Simulation summary

compound & symmetry & case & functional & remark & result \\
\hline
Cl4 Cs1 Cu2 Tl1 & I222, No. 23 & (100)-oriented surface, film 14.7 angstroms in thickness & DFT-LDA & doubtful: it includes the strain energy of another functional's geometry & surface energy per unit area 0.2 J m⁻² \\
Ge1 Pb1 Sr1 & Pnma, No. 62 & - & MACE-MPA-0 (machine-learned potential) & - & mean atomic volume 30 Å^3/atom \\
L12 Pt3In & Pm-3m & As substituting for In, 1 in 8 & HSE06 hybrid DFT & - & substitution energy 1.4 eV \\
Ac1 H1 Li1 Sb1 & P3m1, No. 156 & - & DFT-LDA & - & calculated width of the largest electronic gap close to E_F 1.369 eV; calculated E_LUMO − E_HOMO 1.369 eV \\
Mo3 Ta4 & R-3m, No. 166 & - & SevenNet-l3i5 (machine-learned potential) & - & shear modulus (VRH average) 48.82 GPa; aggregate Young's modulus Y (VRH) 136.5 GPa; elastic stiffness c11 300.1 GPa; elastic stiffness c12 202.4 GPa; elastic stiffness c13 185.1 GPa; elastic stiffness c33 275.2 GPa \\
Al1 In5 & Fmmm, No. 69 & neutral Al-on-In antisite defect (10-fold site), periodic cell with 24 atoms & BEEF-vdW & - & electronic DOS in a window of about ±0.4 eV centered on the Fermi energy 0.461 states/eV per atom \\
Hf3FeRh2 & P4/mmm & (110) surface, 8.8 Å film & DFT (PBEsol) & - & spin polarisation near the Fermi level 1.34 % \\
chalcopyrite copper gallium ditelluride & - & Cr on the Ga site, 1 of 10 replaced & HSE06 hybrid DFT & - & net μ_spin per cell 3 μB; highest spin moment of any atom 3.781 μB \\
MgY2 & Cmcm & (001) surface, 8.1 Å film & r²SCAN+D3(BJ)-ATM & - & WF 3.5 eV \\
Au4 Nb1 & I4/m, No. 87 & - & r²SCAN-L & - & electronic DOS in a window of about ±0.2 eV centered on the Fermi energy 0.920 states/eV per atom \\
Cr1 Mo2 W1 & P4/mmm, No. 123 & (110)-oriented surface, film 8.7 angstroms in thickness & WC & doubtful: it includes the strain energy of another functional's geometry & surface energy per unit area 3.2 J m⁻² \\
Ag1 Zn2 Zr3 & P4/mmm, No. 123 & neutral Ag-on-Zr antisite defect (13-fold site), periodic cell with 24 atoms & r²SCAN+SOC & - & electronic DOS in a window of about ±0.4 eV centered on the Fermi energy 0.714 states/eV per atom \\
AgAl8 & I4/mmm & (101) surface, 10.9 Å film & TM & - & electronic DOS in a window of about ±0.2 eV centered on the Fermi energy 0.458 states/eV per atom \\
Heusler NbCo2Ga & - & (110)-oriented surface, film 8.3 angstroms in thickness & r2SCAN meta-GGA & - & electronic DOS in a window of about ±0.2 eV centered on the Fermi energy 0.570 states/eV per atom; spin polarisation near the Fermi level 1.04 %; highest spin moment of any atom 1.210 μB \\
Au3 Ca2 Sr1 & P4/mmm, No. 123 & (101)-oriented surface, film 13.8 angstroms in thickness & rev-vdW-DF2 & doubtful: it includes the strain energy of another functional's geometry & surface energy per unit area 0.9 J m⁻² \\
ZrCl2I2 & P2/c & S substituting for Cl, 1 in 12 & r²SCAN+rVV10 & - & net μ_spin per cell 1 μB; highest spin moment of any atom 0.419 μB \\